- europium calcium manganese phosphide EuCaMn₄P₄ (P2/m), (001) in-plane biaxial strain of +1.6%: DFT-PBE maximum first-shell Ca–neighbour separation r_max 2.929 angstrom, strain along the (001) plane normal -0.896 %
- CrB-type CaSi (Cmcm): DFT-PBE maximum first-shell Ca–neighbour separation r_max 3.902 angstrom
- vaterite calcium carbonate (Ama2 model), (001) in-plane biaxial strain of +2%: DFT-PBE maximum first-shell Ca–neighbour separation r_max 2.469 angstrom, strain along the (001) plane normal -2.299 %
- cotunnite-type calcium fluoride, uniaxial strain ∥ [010]: -3%: DFT-r2SCAN maximum first-shell Ca–neighbour separation r_max 2.422 angstrom, average strain perpendicular to the loading direction 0.788 %
- calcium zirconium palladium phosphide CaZrPd₄P₄ (C2/m), (100) in-plane biaxial strain of -0.5%: DFT-r2SCAN maximum first-shell Ca–neighbour separation r_max 3.241 angstrom, strain along the (100) plane normal 0.698 %
- intermetallic CaZn₄Cu (Cmmm), (001) in-plane biaxial strain of -0.75%: DFT-PBEsol maximum first-shell Ca–neighbour separation r_max 3.339 angstrom, strain along the (001) plane normal 0.410 %
- calcium iridate (Cmcm), (001) in-plane biaxial strain of +0.5%: DFT-PBE maximum first-shell Ca–neighbour separation r_max 2.534 angstrom, strain along the (001) plane normal -0.282 %
- CaRuO3 (Pnma), +0.8% uniaxial strain along [100]: DFT-PBEsol maximum first-shell Ca–neighbour separation r_max 2.644 angstrom, average strain perpendicular to the loading direction -0.334 %
- CaCH₂O₃Cl (C2/m), (001) in-plane biaxial strain of -0.5%: DFT-r2SCAN maximum first-shell Ca–neighbour separation r_max 2.488 angstrom, strain along the (001) plane normal 0.382 %
- CaCl2-type calcium bromide, uniaxial strain ∥ [010]: -1%: DFT-PBEsol maximum first-shell Ca–neighbour separation r_max 2.885 angstrom, average strain perpendicular to the loading direction 0.419 %
- CaCuOS (Pmmm), at 20 GPa: DFT-PBE maximum first-shell Ca–neighbour separation r_max 2.630 angstrom, relative volume change -18.42 %
- CaLi₄B₂O₆ (Pnnm), (100) in-plane biaxial strain of +1.5%: DFT-PBE maximum first-shell Ca–neighbour separation r_max 2.448 angstrom, strain along the (100) plane normal -1.116 %
- sibirskite (CaHBO₃), (001) in-plane biaxial strain of -2%: DFT-PBE maximum first-shell Ca–neighbour separation r_max 2.411 angstrom, strain along the (001) plane normal 2.440 %
- calcium zinc fluoride Ca₃ZnF₈ (Cmmm), (100) in-plane biaxial strain of -1.2%: DFT-PBEsol maximum first-shell Ca–neighbour separation r_max 2.257 angstrom, strain along the (100) plane normal 0.650 %
- calcium magnesium silicide (Pnma), (001) in-plane biaxial strain of -0.75%: DFT-PBEsol maximum first-shell Ca–neighbour separation r_max 3.436 angstrom, strain along the (001) plane normal 0.484 %
- Ca3Mn2O7 (Cmcm), -2.4% uniaxial strain along [001]: DFT-PBE maximum first-shell Ca–neighbour separation r_max 2.698 angstrom, average strain perpendicular to the loading direction 0.587 %
- Ca2SnSb (Amm2): DFT-PBEsol maximum first-shell Ca–neighbour separation r_max 3.200 angstrom
- anhydrite II (calcium sulphate), (100) in-plane biaxial strain of +1%: DFT-PBEsol maximum first-shell Ca–neighbour separation r_max 2.565 angstrom, strain along the (100) plane normal -0.350 %
- barium calcium copper oxide BaCaCu₂O₄ (Amm2): DFT-PBE maximum first-shell Ca–neighbour separation r_max 2.751 angstrom
- intermetallic CaZn₂ (Imma), under 2 GPa pressure: DFT-PBEsol maximum first-shell Ca–neighbour separation r_max 3.662 angstrom, relative volume change -3.500 %
- Ca3Ga8 (Immm), +2% biaxial strain in the (001) plane: DFT-r2SCAN maximum first-shell Ca–neighbour separation r_max 3.401 angstrom, strain along the (001) plane normal -0.966 %
- calcium cerium copper oxide CaCeCuO₄ (Aem2): DFT (LDA) maximum first-shell Ca–neighbour separation r_max 2.646 angstrom
- CaCdBr4 (P2/m), -3% uniaxial strain along [001]: PBE+D3(BJ) maximum first-shell Ca–neighbour separation r_max 2.877 angstrom, average strain perpendicular to the loading direction 0.918 %
- calcium strontium titanium oxide Ca₂SrTi₃O₉ (Amm2): DFT-PBEsol maximum first-shell Ca–neighbour separation r_max 2.778 angstrom
- diopside (CaMgSi2O6) (C2/c), -2% biaxial strain in the (001) plane: DFT (LDA) maximum first-shell Ca–neighbour separation r_max 2.575 angstrom, strain along the (001) plane normal 0.997 %
- barium calcium cadmium antimonide BaCaCd₄Sb₄ (P2/m), uniaxial strain ∥ [010]: +3%: DFT-PBE maximum first-shell Ca–neighbour separation r_max 3.400 angstrom, average strain perpendicular to the loading direction -0.826 %